Calculated properties

Co diffusion along the Σ5 (310)[001] symmetric tilt grain boundary in bcc Nb by r²SCAN (remark: this method missed its lab check) → energy of the pair of substitutional Co and a vacancy on Nb sites above the most stable state of Co there 0.71 eV
interstitial O near the interface of SiO₂ with the polar 4H-SiC faces, (0001) and (000-1), 0.6 Å into the amorphous SiO2 from interface 2, the C face, (000-1), of 4H-SiC against SiO2, bonded to 1 C + 2 Si at charge +2, bonded to 2 Si at charge -2 by HSE06 (remark: one site in one model; this method missed its lab check) → transition level above valence band of 4H-SiC (0/-2) 2.92 eV, transition level below conduction band of 4H-SiC (0/-2) 0.22 eV, transition level above valence band of amorphous SiO2 (0/-2) 5.24 eV, transition level below conduction band of amorphous SiO2 (0/-2) 2.23 eV
amorphous In-Ga oxide (In:Ga = 2:1), O atom (bonded to 2 In and 1 Ga; 2.77 Å from the defect) at an O vacancy (charge +2; the missing O was bonded to 4 In; nearest metals In at 2.3 Å, In at 2.3 Å, In at 2.5 Å, In at 2.7 Å and Ga at 3.8 Å) by r²SCAN (remark: not checked against measurements; a learned potential made the glass; without the cell's charged background, about 0.2 eV higher per unit of positive charge; with the core hole its sign may differ) → initial-state O 1s binding-energy shift (relative to its element's mean in the defect-free film) 0.15 eV, initial-state O 1s binding-energy shift (relative to the same atom without the defect) 0.48 eV
amorphous phase of In-Ga-Zn-O with 3:2:1 cation stoichiometry, Ga atom (bonded to 5 O; 2.73 Å from the defect) at interstitial H (charge -1; as a hydroxyl; nearest metals Zn at 2.4 Å, Zn at 2.6 Å, Ga at 2.7 Å, In at 2.7 Å and In at 3.0 Å) by r²SCAN (remark: such values missed their lab check; a learned potential made the glass; metals trap two of the electrons, and in HSE06 such forms are almost never as stable as charge +1; includes a lasting rearrangement of the glass) → quadrupole coupling C_Q of ⁷¹Ga 8.8 MHz, field-gradient asymmetry η 0.53
wurtzite ZnO with 25% Cd on the cation sublattice, (0001) film, 0% epitaxial strain, one Zn₃₆Cd₁₂O₄₈ SQS supercell by LDA (remark: not checked against measurements; the gap is narrow, which makes responses unsure) → electromechanical coupling kt² 9.0 %
(0001) face of 4H-SiC fully covered with OH, one on each surface Si atom, ordered monolayer of the aminosilane C14H16F17NSi (O-H* + R-SiMe2(NMe2) → O-SiMe2R* + HNMe2, R = 1H,1H,2H,2H-perfluorodecyl), packing density 2.44 molecules/nm², 1 per supercell by optB88-vdW on rev-vdW-DF2 geometries (remark: not checked against measurements; on the hexagonally stacked one of this polytype's two terraces) → reaction energy per molecule (from the uncoated surface and the gas, negative if favourable) -1.31 eV
AlN(0001), with three F for every four top Al atoms, C atom (bonded to 3 H and N; C-N 1.49 Å) of intact adsorbed HNMe2, coverage 1.00 per nm² by HSE06 ΔSCF on r²SCAN+rVV10 geometries (remark: its lab check passed, but had no case like this; the slab has an unscreened polarization field; the slab's own field lowers the top's lines by roughly 0.55 eV against the substrate's; a bond of the surface opens) → core-level C 1s binding energy (from the vacuum level of the adsorbate-free surface, calibrated to one measured line) 291.77 eV
bare monoclinic HfO2(001), surface Hf atom (bonded to 6 O; 0.9 Å below the adsorbate-free surface's top heavy atom) beside intact adsorbed trisilylamine, coverage 0.95 per nm² by HSE06 ΔSCF on r²SCAN+rVV10 geometries (remark: its lab check passed, but had no case like this; the surface is metastable, as it has a lower form; at best metastable, as a reacted form is lower; a bond of the surface opens; less sure for a transition metal in a compound) → core-level Hf 4f7/2 binding-energy shift (relative to the substrate's own line) 0.11 eV
NH₂* on CO-precovered Ru(0001), 9.8 CO nm⁻², lateral cell area: 1.02 nm² by r²SCAN+rVV10//rev-vdW-DF2 (remark: the same calculation in rev-vdW-DF2 missed its lab check on clean surfaces) → formation energy (against NH3(g) and H2(g)) -0.80 eV, change in adsorption energy from the clean surface (positive if weaker) 0.01 eV
RhSi [Pnma, orthorhombic], I interstitial, lowest-energy site, I kicks out Si and occupies its site, I coordinated by 6 Rh and 4 Si, host Si displaced off-lattice, I referenced to gas-phase I2 by r²SCAN (remark: not checked against measurements; the lowest interstitial has a host atom off its site, which may take a high barrier to reach; the small cell strains the interstitial, raising its energy) → solution energy (without zero-point energy) 5.96 eV, solution energy (with zero-point energy) 5.99 eV
HBr/a-Al₂O₃ (coverage 9.9 nm⁻², clean starting surface), A = 1.11 nm² per surface cell by r²SCAN+rVV10 (remark: a rebuilt layer, which a real surface needn't reach; one patch of a glass that a learned potential made) → mean Bader charge before the modification (surface O bonded to 1 H of the added atoms) -1.72 e, mean Bader charge after the modification (surface O bonded to 1 H of the added atoms) -1.52 e, mean length of the intact back bonds to Al before the modification (surface O bonded to 1 H of the added atoms) 1.781 Å, mean length of the intact back bonds to Al after the modification (surface O bonded to 1 H of the added atoms) 1.840 Å
initially bare Si(111)-(2×2) adatom–rest-atom surface after adsorption of 2.0 HF per nm², reaction HF(g) → HF(surface, split or whole), A = 1.53 nm² per surface cell by rev-vdW-DF2//r²SCAN+rVV10 (remark: r2SCAN+rVV10 missed its lab check on metals; a rebuilt layer, which a real surface needn't reach) → mean reaction energy (from zero up to this coverage) -2.90 eV, mean reaction energy (from 0.7 per nm² up to this coverage) -2.94 eV
the gas-phase ligand exchange Cu(iPr-amd) + TiCl4 → CuCl + Ti(iPr-amd)Cl3, iPr-amd: N,N'-diisopropylacetamidinate by ωB97X-D3(BJ) → reaction entropy at 298 K and 1 bar -11.7 J/(mol K), zero-point contribution to the reaction enthalpy 3.0 kJ/mol
Ir atom inserted into amorphous GeSe, q = +3, E_F = E_g/2 above the VBM, average of the lowest-energy sites of all cells by PBEsol on r²SCAN geometries (remark: not checked against measurements; a learned potential made the glass) → solution energy (against bulk Ir) 0.15 eV, solution energy (against a free Ir atom) -8.23 eV
the aqueous cleavage of the Zn-Se bond of Zn(OH)(H2O)2-SeH (a cluster model of ZnSe) by water, 3 further explicit waters, in pure water, hydrolysis by r²SCAN-D4/SMD//B3LYP-D4 (remark: this method missed its lab check; the metal has fewer neighbors than in many solids, so may react far more easily than its film; the metal may hold too few waters; ωB97M-V's barriers on metals are below measured ones) → Gibbs energy barrier at 25 °C (largest rise from the reactants or any minimum reached first) 51.2 kJ/mol, log10 of the Eyring rate per bond in s⁻¹ (25 °C, in pure water) 3.8
amorphous Si₃₆O₇₅H₆ cell representing SiO₂ with one OH per six silicon atoms, reaction Si-OH + CH3OH → Si-OCH3 + H2O of one molecule with one Si-OH bond, local environment of one typical 1.61 Å bond: 4 O around the attacked Si, 1 H and 1 Si on the leaving O, whose remaining bond makes 123° with that bond by r²SCAN on r²SCAN+rVV10 geometries (remark: not checked against measurements; the glass is a bond-switching model; other bonds change too) → energy of the molecule beside the bond before it reacts (relative to the free gas and the empty glass) -0.36 eV
HfSiO₄ [I4₁/amd, tetragonal], defect pair of Hf-site Ti and O-site F, charge -1, spin 1, about Cs symmetry, nucleus: Hf with 8 O at 2.10 to 2.31 Å, 3.55 Å from the atom with the most spin by HSE06 (remark: hardly checked against measurements for such a metal; the isotropic part lacks core polarization) → isotropic ¹⁷⁷Hf hyperfine coupling a 6.25 MHz, axial ¹⁷⁷Hf hyperfine coupling b (A∥ = a + 2b) -0.16 MHz
N₂H₄* → 2 NH₂* step on Mo(110) bearing an adlayer of 7.1 CO/nm², lateral cell area: 1.12 nm² by harmonic transition-state theory on optB88-vdW//rev-vdW-DF2 (remark: the same calculation in rev-vdW-DF2 missed its lab check on clean surfaces' barriers; any barrier to entering the layer is left out) → log10 of the reaction probability per collision from the gas (300 °C, if the layer doesn't block it) 0.0
gaseous C2H5, name: ethyl radical by binary-encounter-Bethe (BEB) theory on G0W0 levels//ωB97X-D3(BJ) (remark: not checked against measurements) → total electron-impact ionization cross section at 70 eV 6.14 Å², total electron-impact ionization cross section at 100 eV 5.93 Å², total electron-impact ionization cross section at 200 eV 4.64 Å², total electron-impact ionization cross section at 500 eV 2.69 Å², total electron-impact ionization cross section at 1000 eV 1.62 Å²
the reaction Ni(acac)2(g) + 1/2 Si2Cl6(g) + 9/2 H2(g) → NiSi(s) + 2 CH2CHCHCCH2(g) + 3 HCl(g) + 4 H2O(g), acac: acetylacetonate by RPBE//rev-vdW-DF2 (remark: this method missed its lab check, putting depositions too far uphill) → electronic reaction energy 3.31 eV, reaction free energy with each gas at 1 bar (200 °C) 0.64 eV, reaction free energy with each gas at 1 bar (300 °C) 0.04 eV, reaction free energy with each gas at 1 bar (400 °C) -0.54 eV
amorphous phase of GeS₂, reaction Ge-S + H2S → Ge-SH + H-S of one molecule with one Ge-S bond, initial state with the molecule next to one 2.15 Å bond chosen for a low-lying TS, where the attacked Ge has 3 S neighbors and the leaving S has 2 Ge, at 105° to that bond by r²SCAN+rVV10 (remark: a learned potential made the glass) → distance from the attacked Ge to the leaving S 2.20 Å, distance from the attacked Ge to the molecule's S 2.43 Å, distance from the molecule's S to the transferred H 1.35 Å, distance from the leaving S to the transferred H 4.52 Å
cubic AlP, Mn interstitial by HSE06 (remark: a lower state may be missing; this method missed its lab check on levels) → zero phonon line (hole capture at charge +1) 1.51 eV, relaxation energy (hole capture at charge +1) 0.23 eV, mean phonon energy (hole capture at charge +1) 45 meV, lower bound on the Huang Rhys factor (hole capture at charge +1) 5.1, classical barrier to nonradiative capture (hole capture at charge +1) 1.77 eV, emission peak if radiative (hole capture at charge +1) 1.28 eV
interstitial iridium impurity in amorphous hydrogenated carbon (a-C:H, 36% H), q = 0 e, averaged over the simulation cells by HSE06 on r²SCAN geometries (remark: not checked against measurements; the glass is a bond-switching model; charge or spin leaves the guest in some cells; a saddle is unconfirmed; a lower path may be missing) → barrier to migrate 10 Å from its lowest site 3.55 eV
oxidative attack of H₂O₂ on the Ge–Si bond of the GeH₂F–SiH₃ cluster model of SiGe in water, with 3 extra water molecules treated explicitly, 1 mol L⁻¹ etchant, oxidation via a multistep mechanism by B3LYP-D4/C-PCM (remark: this method missed its lab check; ωB97M-V's barriers for Ge and SiGe are far above those from measured etch rates) → Gibbs energy rise at 25 °C (between the two points that set ωB97M-V's barrier) 108.3 kJ/mol